Computed values

crystal & space group & theory & calculated onset above band gap [eV] & onset of direct absorption at 10 per μm [eV] & direct absorption at 589 nm [per μm] & efficiency of an ideal solar cell 0.5 μm thick by direct absorption [%] \\
\hline
NiIrF$_6$ & P$\bar{3}$1c & r²SCAN+U shifted to the HSE06 gap & 0.06 & 3.94 & 1.3 & 9.6 \\
Ba$_3$Te$_2$S & P$\bar{3}$m1 & r²SCAN+rVV10 shifted to the HSE06 gap & 0.38 & 2.96 & 0.00 & 7.6 \\
Tl$_3$Sc$_2$SbS$_6$ & C2/m & r²SCAN shifted to the HSE06 gap & 0.43 & 2.12 & 9.5 & 20.4 \\
C$_{16}$H$_{12}$CdN$_{10}$O$_6$ & P$\bar{1}$ & r²SCAN+rVV10 shifted to the HSE06 gap & 0.07 & 3.22 & 0.00 & 2.9 \\
Ba4Ru3TaO12 & R-3m & r²SCAN shifted to the HSE06 gap & 0.02 & 1.66 & 19 & 29.8 \\
Ba$_6$TeSe$_3$S$_2$ & C2/m & r²SCAN+rVV10 shifted to the HSE06 gap & 0.30 & 3.17 & 0.00 & 7.4 \\
CaAcAsH2 & Cmcm & r²SCAN shifted to the HSE06 gap & 0.56 & 2.26 & 5.7 & 18.4 \\
NaIn$_2$WF$_8$ & C2/m & r²SCAN+U shifted to the HSE06 gap & 0.12 & 1.03 & 0.029 & 20.7 \\